Calculated properties

Task: estimate the HSE06 (partly with r2SCAN force constants) + T-matrix and Boltzmann transport result for an Y$_{\mathrm{Ge}}$ center in diamond-cubic Ge (Y relaxes away from the ideal site, net defect charge -1, phonon scattering by carriers not included) (remark: the same calculation in r2SCAN missed its lab check on dopants that give free carriers; rough, as it's largely extrapolated to long waves; from a small supercell, whose images affect the defect strongly; rough, as an atom is too loosely held to be harmonic).
Answer: lattice thermal conductivity at 300 K (1e21 defects/cm³) 7.49 W/(m K)

Task: estimate the r2SCAN+rVV10 with HSE06 band edges result for interstitial Mg in ZnTe (space group F-43m) (in the growth that favours it most, with chemical potentials relative to the elements of -0.99 eV for Mg) (remark: a lower state may be missing; the guest may have taken a host atom's site; not checked against measurements).
Answer: formation energy with Fermi level at valence band top (charge 0) 2.35 eV

Task: estimate the LAK on r2SCAN geometries result for an In atom (bonded to 6 O; 3.40 Å from the defect) at an O vacancy (charge +2; the missing O was bonded to 1 In and 2 Ga; nearest metals In at 2.2 Å, Ga at 2.2 Å, Ga at 2.3 Å, In at 3.4 Å and Zn at 3.4 Å) in amorphous indium gallium zinc oxide with an atomic ratio of In:Ga:Zn = 2:3:1 (remark: such values missed their lab check, which had only other elements; a learned potential made the glass).
Answer: quadrupole coupling C_Q of ¹¹⁵In -244 MHz

Q: What does transition-state theory on r2SCAN+rVV10 give for the reaction RuO4 → RuO3* + O* at a full inhibitor layer of acetylacetone (enol) (bound by Hacac → C5H7O2* + ½ H2; 2.5 per nm²), less one molecule per cell, on bare Ru(0001) (1.57 nm² cell, gas at 10 Pa) (remark: not checked against measurements; with estimated vibrations)?
A: The log10 of the reaction probability per collision (250 °C) is 0.0.

Task: estimate the ωB97M-V with measured sublimation enthalpies and rev-vdW-DF2's formation energy of the solid result for the reaction NiCp2(g) + 6 SiH2Cl2(g) → NiSi2(s) + 2 CpH(g) + 4 SiHCl3(g) + 3 H2(g) (remark: this method missed its lab check).
Answer: reaction enthalpy at 298 K -2.29 eV

Q: What does r2SCAN+rVV10 give for the reaction Ni* + 2 F* + 2 SiCl4(g) → Ni vacancy + NiCl2(g) + 2 SiFCl3(g) at a top Ni atom (originally bonded to 5 F) on (110)-oriented NiF$_2$ surface (1.20 nm^2 surface supercell) (remark: this method missed its lab check on which materials etch)?
A: The overall reaction energy per atom removed is 3.40 eV.

Q: What does r2SCAN meta-GGA give for Na diffusing by the vacancy mechanism in WC (space group P$\bar{6}$m2) (W-site substitutional–vacancy pair, vacancy also on the W site)?
A: The Bader charge of Na (in the lowest state) is 0.79 e, the magnetic moment of Na (in the lowest state) is 0.0 μB, the relaxation volume (in the lowest state) is 2.6 Å³, the shortest Na-C distance (in the lowest state) is 2.32 Å and the shortest Na-W distance (in the lowest state) is 2.95 Å.

Task: estimate the RPBE ΔSCF on r2SCAN+rVV10 geometries result for a C atom (in C2H5; bonded to 3 H and C) of reacted ZnEt2 (split into C2H5Zn (on Ni and Si) and C2H5 (on Si)) on bare NiSi(010), in the setting Pnma, whose b is the shortest axis (coverage 0.44 per nm²) (remark: not checked against measurements; the thin slab distorts; the surface is metastable, as it has a lower form; other products may be lower).
Answer: core-level C 1s binding-energy shift (relative to C bonded to 3 H and C in gaseous ZnEt2, after adding the adsorbate-free surface's work function) -1.47 eV

Task: estimate the B2GP-PLYP-D3(BJ)//ωB97X-D3(BJ) result for gaseous NiF3 (name: nickel trifluoride) (remark: not checked against measurements).
Answer: anion vertical detachment energy 5.62 eV

Q: What does PBE0-D3(BJ) give for the gas-phase reaction SiH3(vinyl) → SiH3 + vinyl (remark: not checked against measurements)?
A: The bond dissociation enthalpy at 298 K is 386.9 kJ/mol and the reaction entropy at 298 K and 1 bar is 165 J/(mol K).

Task: estimate the CCSD(T)//ωB97X-D3(BJ) result for the gas-phase ion-pair formation e⁻ + nHexNH2 → CH3CH2CH2CH2CH2⁻ + CH2NH2⁺ + e⁻ (parent molecule: hexylamine) (remark: not checked against measurements).
Answer: thermochemical threshold energy at 0 K 9.70 eV

Q: What does ωB97M-V//ωB97X-D3(BJ) give for the gas-phase dissociation MoO2ClBr → MoO2Cl + Br (remark: not checked against measurements)?
A: The bond dissociation energy at 0 K is 3.39 eV.

Q: What does LAK on r2SCAN+rVV10 geometries give for 2H-MoSe2 (P63/mmc) with Nb on 2% of the Mo sites (3.2×10²⁰ cm⁻³) (bulk layered crystal, periodic array of neutral dopants, at the undoped r2SCAN+rVV10 lattice, no spin-orbit coupling) (remark: not checked against measurements)?
A: The shift of the valence band edge on doping (aligned at the host's cores) is 0.041 eV, the spectral weight kept by the valence band edge is 97 %, the share of the valence band edge on Nb is 2.1 %, the shift of the conduction band edge on doping (aligned at the host's cores) is 0.017 eV, the spectral weight kept by the conduction band edge is 99 % and the share of the conduction band edge on Nb is 0.3 %.

Q: What does HSE06 (relaxed in HSE06) give for H interstitial defect in amorphous InGaZnO$_4$, cooling rate = 3 K/ps (168-atom cell, configuration 5, Fermi energy at the conduction band edge, ½H$_2$ reference) (remark: a learned potential made the glass; not checked against measurements)?
A: The formation energy at the most stable site (charge +1) is -0.78 eV and the formation energy at the most stable site (charge -1, counting only the hydride at -1) is 0.63 eV.

Task: estimate the r2SCAN meta-GGA result for antimony-doped R3m InGaZnO$_4$ with a dopant concentration of 1.4×10²¹ cm⁻³ (11.1% of the zinc sites) (Ga/Zn layer-ordered crystal, periodic neutral dopants, pristine r2SCAN cell, no SOC) (remark: not checked against measurements; one dopant per cell can't show mixed charge states).
Answer: number of free electrons per dopant 1

Task: estimate the r2SCAN-D4//ωB97X-D3(BJ) result for the product complex of the gas-phase protolysis IrCp(CO)2 + CH3OH → Ir(CH3O)(CO)2 + CpH (multiplicity: singlet) (remark: not checked against measurements).
Answer: enthalpy at 298 K relative to the separated reactants 35.6 kJ/mol

Task: estimate the PBEsol on r2SCAN+rVV10 geometries result for a slab model of the antipolar orthorhombic Pbca ZrO$_2$ (211) surface (free-standing, 4 cation layers) (10.1 x 5.3 x 5.1 Å reference cell for hkl, uncovered surfaces) (remark: not checked against measurements).
Answer: surface energy (mean of both faces) 1.19 J/m², energy relative to the bulk monoclinic (P21/c) phase 464.8 meV per cation, energy of the crystal that it was cut from relative to the bulk monoclinic (P21/c) phase 41.0 meV per cation and magnitude of the difference between its faces' vacuum levels 0.00 eV

Task: estimate the rev-vdW-DF2 on r2SCAN+rVV10 geometries result for the reaction B-C + HF → B-F + H-C of one molecule with one B-C bond in amorphous SiBCN with 8% H (modelled as Si28B24N54C8H10) (at one 1.55 Å bond picked for a low transition state, with the attacked B bonded to 2 N and 1 C, and the leaving C to 3 B and 1 Si at angles of 93°, 99° and 105° to the bond) (remark: not checked against measurements; the glass is a bond-switching model; this glass's gap and easiest reactions may be those of defects).
Answer: energy of the molecule beside the bond before it reacts (relative to the free gas and the empty glass) -0.81 eV

Task: estimate the rev-vdW-DF2//r2SCAN+rVV10 result for the removal of one surface atom as Mo(g) on bare Mo(100) following nitrogen adsorption, 15.2 × 10¹⁴ cm⁻² N added (0.79 nm^2 surface supercell) (remark: not checked against measurements; a rebuilt layer, which a real surface needn't reach; an upper bound; r2SCAN+rVV10's magnetism here may be an artefact).
Answer: removal energy (at the easiest site found, with any ligands taken from the surface) 6.66 eV

Q: What does r2SCAN+rVV10 give for one Kr atom in non-crystalline SiO$_2$ of normal mass density from a bond-switching simulation (remark: this method missed its lab check on average over such films; the glass is a bond-switching model)?
A: The barrier to permeation (highest point of the easiest path through the glass, relative to the free gas, median over 5 cells) is 1.49 eV, the barrier to permeation with zero-point energy (highest point of the easiest path through the glass, relative to the free gas, median over 5 cells) is 1.51 eV, the barrier to diffusion (highest point of the easiest path through the glass, relative to the lowest site, median over 5 cells) is 1.66 eV and the barrier to diffusion with zero-point energy (highest point of the easiest path through the glass, relative to the lowest site, median over 5 cells) is 1.68 eV.

Q: What does transition-state theory on HSE06-D3(BJ)//r2SCAN+rVV10 give for the reaction N-H* + WCl5 → N-WCl4* + HCl at a full inhibitor layer of acetylacetone (enol) (bound by Hacac + NH2* → C5H7O2* + NH3; 3.4 per nm²), less one molecule per cell, on a-Si$_3$N$_4$ with an areal density of 4.3 per nm² for NH$_2$ and 4.3 per nm² for NH (1.16 nm² slab cell, gas phase at 10 Pa) (remark: not checked against measurements; from a constrained structure, not a true saddle; its edge-sharing tetrahedra may be unusually reactive; one patch of a glass that a learned potential made; the slab has a lower form; the true top may be higher; with estimated vibrations)?
A: The log10 of the net rate per site in s⁻¹, ignoring competing reactions (250 °C) is -5.3, the log10 of the net rate per site in s⁻¹, ignoring competing reactions (400 °C) is -3.7 and the log10 of the net rate per site in s⁻¹, ignoring competing reactions (550 °C) is -3.4.

Task: estimate the HSE06 ΔSCF on r2SCAN geometries result for a Zn atom (neighbours O at 1.91, 1.94 and 2.04 Å; H at 1.68 Å; nearest metal Zn at 2.72 Å; 1.68 Å from the defect) at an O vacancy holding one H (charge +1; as H on metal; the missing O was bonded to 1 In, 1 Ga and 2 Zn; nearest metals Zn at 2.0 Å, Zn at 2.0 Å, In at 2.2 Å, Ga at 2.5 Å and Zn at 3.4 Å) in amorphous indium gallium zinc oxide with an atomic ratio of In:Ga:Zn = 1:1:2 (remark: not checked against measurements; a learned potential made the glass; without the cell's charged background, about 0.2 eV higher per unit of positive charge).
Answer: core-level Zn 2p binding-energy shift (relative to its element's mean in the defect-free film) 0.45 eV

Q: What does CCSD(T)//ωB97X-D3(BJ) give for the gas-phase dissociative ionization e⁻ + ZnMe(NSi2H6) → Zn(NSi2H6)⁺ + CH3 + 2 e⁻ (remark: not checked against measurements)?
A: The thermochemical threshold energy at 0 K is 11.45 eV.

Q: What does RPBE//r2SCAN+rVV10 give for the etch step CF4(g) → CF3 (on 1 O) + F (on 2 Zn) (CF4 breaking its C-F bond) on bare wurtzite ZnO(10-10) (1.34 nm² cell) (remark: not checked against measurements)?
A: The adsorption energy before reaction (negative if bound) is 0.17 eV and the reaction energy (from the separated reactants to the product) is -0.81 eV.